Crystal	Symmetry	Case	observed	Theory	Result
KAsO$_3$ (potassium metaarsenate)	P2$_1$2$_1$2$_1$, no. 19	-	-	r²SCAN	crystal density 3.07 g/cm³; formation energy ΔE$_{cp}$ relative to the most competing phases 10 meV atom⁻¹; cohesive energy (E$_{coh}$) 4.08 eV/atom
Fe11 Ir5	P4/mmm, no. 123	-	-	r²SCAN	crystal density 12.60 g/cm³; formation energy ΔE$_{cp}$ relative to the most competing phases 2 meV atom⁻¹; cohesive energy (E$_{coh}$) 5.60 eV/atom; Fermi-level density of states 0.40 per eV per atom
Al4 B6 O15	R3, no. 146	-	-	r²SCAN	crystal density 2.80 g/cm³; formation energy ΔE$_{cp}$ relative to the most competing phases -6 meV atom⁻¹; cohesive energy (E$_{coh}$) 6.65 eV/atom
Li3LaPd2	P6/mmm	-	-	r²SCAN	crystal density 5.54 g/cm³; formation energy ΔE$_{cp}$ relative to the most competing phases 36 meV atom⁻¹; cohesive energy (E$_{coh}$) 3.24 eV/atom; Fermi-level density of states 0.28 per eV per atom
I2 La2 Te1	P$\bar{3}$m1, no. 164	-	-	r2SCAN+rVV10	crystal density 5.64 g/cm³; cohesive energy (E$_{coh}$) 4.48 eV/atom; Fermi-level density of states 0.543 per eV per atom
Ba1 F4 Fe1	Cmc2$_1$, no. 36	-	density 4.74 g/cm³	r2SCAN+U	crystal density 4.88 g/cm³; formation energy ΔE$_{cp}$ relative to the most competing phases -4 meV atom⁻¹
zincblende cadmium telluride	-	-	density 5.849 g/cm³, cohesive energy 2.08 eV per atom (β, 298 K)	r2SCAN+rVV10	crystal density 5.72 g/cm³; formation energy ΔE$_{cp}$ relative to the most competing phases -292 meV atom⁻¹; cohesive energy (E$_{coh}$) 2.42 eV/atom
Co1 Ni2	Immm, no. 71	-	-	r²SCAN	crystal density 9.26 g/cm³; formation energy ΔE$_{cp}$ relative to the most competing phases 6 meV atom⁻¹; cohesive energy (E$_{coh}$) 4.66 eV/atom; Fermi-level density of states 0.74 per eV per atom
Cs2 S1 Se1	P2$_1$/c, no. 14	-	-	r²SCAN	crystal density 3.58 g/cm³; formation energy ΔE$_{cp}$ relative to the most competing phases 27 meV atom⁻¹; cohesive energy (E$_{coh}$) 2.82 eV/atom
Rb2Mg2S3	C2/m	-	-	r²SCAN	crystal density 2.70 g/cm³; formation energy ΔE$_{cp}$ relative to the most competing phases 13 meV atom⁻¹; cohesive energy (E$_{coh}$) 3.52 eV/atom
Bi1 O7 Sr4	P2$_1$, no. 4	-	-	r2SCAN+rVV10	crystal density 5.83 g/cm³; cohesive energy (E$_{coh}$) 4.93 eV/atom
As1 Cr1 La1 O1	P4/nmm, no. 129	-	-	r²SCAN	crystal density 6.19 g/cm³; formation energy ΔE$_{cp}$ relative to the most competing phases -24 meV atom⁻¹; cohesive energy (E$_{coh}$) 5.31 eV/atom; Fermi-level density of states 0.51 per eV per atom
Hf1 O6 Si2	P4$_2$/mnm, no. 136	-	-	r²SCAN	crystal density 6.56 g/cm³; formation energy ΔE$_{cp}$ relative to the most competing phases 304 meV atom⁻¹; cohesive energy (E$_{coh}$) 6.64 eV/atom
La2W19O57	P-1	-	-	r2SCAN+U	crystal density 7.33 g/cm³; formation energy ΔE$_{cp}$ relative to the most competing phases 6 meV atom⁻¹
Cu1 S2 Sc4	Cmcm, no. 63	-	-	r²SCAN	crystal density 3.81 g/cm³; formation energy ΔE$_{cp}$ relative to the most competing phases 14 meV atom⁻¹; cohesive energy (E$_{coh}$) 4.99 eV/atom; Fermi-level density of states 0.43 per eV per atom
Al1 Hf2 Nb1	Cmcm, no. 63	-	-	r²SCAN	crystal density 10.28 g/cm³; formation energy ΔE$_{cp}$ relative to the most competing phases 23 meV atom⁻¹; cohesive energy (E$_{coh}$) 5.97 eV/atom; Fermi-level density of states 0.67 per eV per atom
As1 Ca1 Te1 Ti1	R3m, no. 160	-	-	r²SCAN	crystal density 5.00 g/cm³; formation energy ΔE$_{cp}$ relative to the most competing phases 283 meV atom⁻¹; cohesive energy (E$_{coh}$) 4.18 eV/atom; Fermi-level density of states 0.11 per eV per atom
BaSi2O5	Pnma	-	density 3.7 g/cm³ (sanbornite (β, orthorhombic))	r²SCAN	crystal density 3.76 g/cm³; cohesive energy (E$_{coh}$) 6.37 eV/atom
Cd1 In4 Sb4 Se1	R3m, no. 160	-	-	r2SCAN+rVV10	crystal density 5.62 g/cm³; formation energy ΔE$_{cp}$ relative to the most competing phases 20 meV atom⁻¹; cohesive energy (E$_{coh}$) 2.85 eV/atom
Nb14Al28C35N	R3	no spin	-	r²SCAN	crystal density 4.77 g/cm³; cohesive energy (E$_{coh}$) 6.25 eV/atom; Fermi-level density of states 0.12 per eV per atom
B2 Ce1 Os2 Rh1	Cmmm, no. 65	-	-	r²SCAN	crystal density 13.34 g/cm³; formation energy ΔE$_{cp}$ relative to the most competing phases 19 meV atom⁻¹; cohesive energy (E$_{coh}$) 6.88 eV/atom; Fermi-level density of states 0.78 per eV per atom
Pd2 Se3	Pmmn, no. 59	-	-	r2SCAN+rVV10	crystal density 6.31 g/cm³; formation energy ΔE$_{cp}$ relative to the most competing phases 35 meV atom⁻¹; cohesive energy (E$_{coh}$) 3.71 eV/atom
Ga2 O6 Sr3	R$\bar{3}$m, no. 166	-	-	r²SCAN	crystal density 4.63 g/cm³; formation energy ΔE$_{cp}$ relative to the most competing phases 54 meV atom⁻¹; cohesive energy (E$_{coh}$) 5.14 eV/atom
HfN	P63/mmc	no spin	HfN (NaCl type, Fm-3m): cohesive energy 7.99 eV per atom; HfN (fcc, Fm-3m): density 13.84 g/cm³ (theoretical density)	r²SCAN	crystal density 13.55 g/cm³; cohesive energy (E$_{coh}$) 7.34 eV/atom; Fermi-level density of states 0.167 per eV per atom